First-principles data

compound, symmetry, method, result
orthorhombic Ta2WH2, Imm2, DFT-r2SCAN, magnetization M 0.00 Bohr magnetons per atom
monoclinic Hg2IBr3, C2, r2SCAN+rVV10, mean atomic volume 34.5 Å³/atom
cubic YScMg2, Fm-3m, anisotropic Eliashberg theory in PBEsol, critical temperature within the anisotropic Migdal–Eliashberg formalism 0.0 K
monoclinic PdPtP4, P21/c, r2SCAN+rVV10, mean atomic volume 16.7 Å³/atom
hexagonal RbOs2O8I, P63/mmc, r2SCAN+rVV10, mean atomic volume 25.2 Å³/atom
Sr2Pd2GeP, P-6m2, r2SCAN+rVV10, ΔH_f -0.91 eV per atom
CoAlV2O8, P2, "r2SCAN, of the electrons alone, at long wavelengths", refractive index 3.164; linear birefringence 0.367
cubic Cs2CuSbCl6, -, DFT-HSE06, ΔH_f -1.36 eV per atom
monoclinic K3Pd2AuH7, P2/m, "r2SCAN+rVV10, from the Fermi surface", average plasma frequency 3.06 eV
tetragonal Pt3ZnAl5, I-4m2, r2SCAN+rVV10, density 8.52 g cm⁻³; ΔE vs. competing phases 62 meV per atom; energy of cohesion 5.14 eV per atom; N(E_F) 0.38 per eV per atom
BNH2, R3m, DFT-r2SCAN, magnetization M 0.00 Bohr magnetons per atom
Hf2NiP, Amm2, "phonons alone in PBEsol, at 300 K", 300 K mean free path of conduction electrons 3.0 nm